Calculated properties

The (010) surface of CoFe in Cmmm (4.0 Å film) was studied in PBE, where its net magnetization equals 2.3 μ_B/atom.